First-principles data

r2SCAN+rVV10 predicts that tetragonal TlPS4 (space group I-4) has a modulus of elasticity in shear of 13 GPa and an elastic modulus of 33 GPa.